First-principles data

crystal; functional; remark; valence offset (film less substrate) [eV]; conduction offset (film less substrate) [eV]
F-43m BN(110) on R-3m B(11-20); r2SCAN+rVV10 with HSE06 band edges; -; -4.91; -1.17
ZnO (10-10) grown on Ca2GeO4 (100); r2SCAN+rVV10 with HSE06 band edges; -; 0.842; -2.09
CdF2 (110) grown on Ga2AsP (001) [zincblende (100)], fit 4; r2SCAN+rVV10 with HSE06 band edges; -; -4.64; -1.17
NaH (100) grown on CaO (100), fit 2; r2SCAN+rVV10 with HSE06 band edges; -; 0.455; 0.0386
R-3 ZnPdF6(01-12) on P3221 SiO2(10-10); r2SCAN+rVV10 with HSE06 band edges; -; -0.163; -4.13
Fm-3m AgCl(110) on Pnma GdScO3(100); r2SCAN+rVV10 with HSE06 band edges; 4f levels left out; 0.618; -3.31
InP (100) grown on KMnF3 (100); r2SCAN+rVV10 with HSE06 band edges; -; 1.23; -2.46
P-3m1 SnS2(0001) on I41/amd TiO2(101); r2SCAN+rVV10 with HSE06 band edges; -; 1.17; -0.139
hexagonal MoTe2 (0001) grown on Be2C (111); r2SCAN+rVV10 with HSE06 band edges; -; -0.625; -1.33
Si (110) grown on Ca2SnO4 (101), fit 2; r2SCAN+rVV10 with HSE06 band edges; -; 2.62; -0.735
MnS (100) grown on HfO2 (010) [Pbca]; r2SCAN+rVV10 with HSE06 band edges; -; 2.57; -0.619
CaTiO3 (001) grown on SiGe (110); r2SCAN+rVV10 with HSE06 band edges; -; -3.81; -0.887
SrSe (100) grown on MgSe2 (100); r2SCAN+rVV10 with HSE06 band edges; -; -0.729; -0.454
MgF2 (110) grown on hexagonal CdS (11-20), fit 2; r2SCAN+rVV10 with HSE06 band edges; -; -4.20; 3.24
LaScO3 (100) grown on LaInO3 (100); r2SCAN+rVV10 with HSE06 band edges; -; -0.195; 1.29
SrF2 (110) grown on BiFeO3 (11-20); r2SCAN+rVV10 with HSE06 band edges; -; -3.44; 2.25
tetragonal ZrO2 (001) grown on tetragonal PbTiO3 (100); r2SCAN+rVV10 with HSE06 band edges; -; -1.94; 0.895
CaF2 (110) grown on K3OI (100), fit 2; r2SCAN+rVV10 with HSE06 band edges; -; -5.05; 2.08
monoclinic BiVO4 (010) grown on triclinic HfZrO4 (001) [baddeleyite (001)]; r2SCAN+rVV10 with HSE06 band edges; -; 0.611; -1.62
CaMg2N2 (0001) grown on LaSb5O12 (10-11); r2SCAN+rVV10 with HSE06 band edges; -; 2.40; 0.998
NaBr (100) grown on MgSe (100); r2SCAN+rVV10 with HSE06 band edges; -; -1.62; 1.18
Fm-3m ZrO2(111) on P42/mnm MgF2(100); r2SCAN+rVV10 with HSE06 band edges; -; 3.13; -1.50
ScF3 (100) grown on AlP (100), fit 2; r2SCAN+rVV10 with HSE06 band edges; -; -5.04; 1.49
TiO2 (100) [P4_2/mnm] grown on hexagonal Si3N4 (10-10), fit 2; r2SCAN+rVV10 with HSE06 band edges; -; -1.76; -4.17